ordered Mg0.8Zn0.2S0.2Se0.2Te0.6 (Cm) / r2SCAN meta-GGA (remark: without LO-TO splitting) / ω_max(Γ): 339 cm^-1
LaIrGa5 (P4/mmm) / MACE-MPA-0 (machine-learned potential) (remark: without LO-TO splitting) / ω_max(Γ): 216 cm^-1